First-principles data

crystal  system  method  remark  NQCC C_Q for Ga-71 [MHz]
a-InGaZnO4 obtained at a quenching rate of 3 K ps⁻¹  Ga atom (bonded to 4 O; 3.10 Å from the defect) at an O vacancy (charge 0; the missing O was bonded to 1 In, 1 Ga and 1 Zn; nearest metals In at 1.7 Å, Zn at 2.0 Å, Ga at 2.1 Å, Zn at 2.8 Å and Ga at 3.1 Å)  LAK on r2SCAN geometries  such values missed their lab check; a learned potential made the glass; it may ionize in a larger cell  32.2